Si2GeO6 [C222, #21] was studied in DFT-PBE (remark: doubtful), where its harmonic average of the effective mass of holes over crystal directions equals 2.848 m₀.
Pd2Ga [P-62m] was studied in PET-OMat-S (machine-learned potential), where its min. optical phonon freq. at Γ (imag. as negative) equals 69.79 1/cm.
MgCdZn2S4 [P3m1] was studied in DFT-PBE, where its min. optical phonon freq. at Γ (imag. as negative) equals 44.07 1/cm.
Within DFT-PBE, In4SbBi3 [P4mm, #99] is found to have a ΔE relative to the I4mm configuration of -0.795 meV/atom.
Within DFT-PBEsol, ordered W0.5Mo0.5O3 [Imma, #74] (+1% biaxial strain in the (100) plane) is found to have a strain energy per atom of 2.829 meV/atom and a mean in-plane stress σ∥ (positive = tensile) of 3.839 GPa.
In2Al3P2As3 [R3m, #160] (at 4 GPa) was studied in DFT (r2SCAN), where its volume per atom equals 22.8 Å³ per atom.
Within DFT (r2SCAN), WV3SeTe7 [Pm, #6] (-0.5% biaxial strain in the (001) plane) is found to have a near-Fermi-level density of states (DOS, window half-width ≈ 0.4 eV) of 0.613 states/eV per atom.
Within DFT (r2SCAN), Au [Fm-3m] is found to have an incompressibility of 155 GPa. Experimentally, it has a bulk modulus of 165 GPa (typical value).